Computed values

Crystal	Space group	Case	Functional	Remark	Result
Cs4Na2Li2TeSe3	Fmm2	at 3 GPa	PET-OMat-S (machine-learned potential)	-	volume per atom 30.0 Å^3/atom
Au5 Sn1	R32, no. 155	under uniaxial strain of +1.5% in the [0001] direction	PBEsol	without LO-TO splitting	ω$_{max}$(Γ) 135 1/cm
Al1 B1 N2	R3m, no. 160	under uniaxial strain of +0.8% in the [0001] direction	PBEsol	-	volume per atom 8.2 Å^3/atom
MgGa2S2Te2	C2	-	HSE06	-	conduction-band effective mass 0.25 m_e
La1 Mn2 P4 Ru2 Y1	C222, no. 21	-	HSE06	-	v$_L$ (polycrystal) 6.203 km s⁻¹; polycrystalline transverse sound velocity 3.788 km s⁻¹; elastic Debye temperature θ$_D$ 499.5 K
O5 Sc2 Sr2	C2/m, no. 12	-	LDA	-	calculated band gap 3.54 eV
Ca1 Sn1 Te2	P4/mmm, no. 123	-4.5% isotropic strain within the (001) plane	revTPSS	-	calculated band gap 0.00 eV
Ag4 Bi1 Cu4 Sb3	P$\bar{4}$3m, no. 215	-	PBEsol+D3(BJ)	-	DOS within ~0.4 eV of E$_F$ 0.369 states/eV per atom